(110)-oriented monoclinic NiPt3W surface (C2/c), t_film = 8.4 Å | BEEF-vdW | calculated band-gap energy 0.00 eV
trigonal SnMn2F6 (P-31m), Va_Mn⁰ defect, 27-atom simulation cell | r2SCAN+rVV10 | M_tot per cell 25 μB | maximum site-projected spin moment 4.346 μB
TiCo2Al5 (I4/mmm) | GGA-PBEsol | lattice parameter along the a axis 3.878 Å | length of lattice vector c 14.33 Å
hexagonal Co2AsTe2 (P63/mmc) | rVV10 | formation enthalpy -0.15 eV/atom
trigonal ZrCl (P-3m1), freestanding sheet, number of layers: 3 | r2SCAN+D3(BJ) | average distance from each atom to its closest neighbor 2.632 Å | out-of-plane distance between the outermost atoms 24.45 Å | mean interlayer distance 9.177 Å
(10-10)-oriented trigonal Pt2Ir surface (P-3m1), t_film = 21.5 Å | HSE | calculated band-gap energy 0.00 eV
(110)-oriented tetragonal CuMoZr2 surface (P4/mmm), t_film = 4.7 Å | GGA-PBEsol | γ_surf 1.88 J/m^2
Sn3IrLa, film, in (100) orientation,, slab thickness of about 10 Å, indexed in the ordered cell, Sn atoms nearest the surface replaced with Al | GGA-PBEsol | density of states N(E) averaged over approximately EF ± 0.2 eV 0.552 states/eV per atom
monoclinic Al2Mg2CaN4 (Cm), Va_Mg⁰ defect (3-fold site), pure-element reservoirs, 27-atom supercell | HSE (remark: doubtful: it includes the strain energy of another functional's geometry) | E_form 5.60 eV
Sb4Te4SeS3 (P1) | PET-OMAD-S+D3(BJ) (machine-learned potential) | compression modulus 42 GPa
In2Ga2PSb3 (P3m1), (11-20) surface, 10.8 Å film | r2SCAN+D3(BJ)-ATM | valence band maximum below the vacuum level 4.90 eV
trigonal HgLiKF6 (P312), He_i⁰ defect, 27-atom simulation cell | HSEsol (remark: doubtful: the average over energy may be far from the value at the Fermi level itself, and can even change the other way) | density of states N(E) averaged over approximately EF ± 0.4 eV 0.548 states/eV per atom